At the DFT-PBEsol level, cubic titanium carbide ([110] axis strained uniaxially by -1%) shows a calculated band-gap energy of 0.00 eV.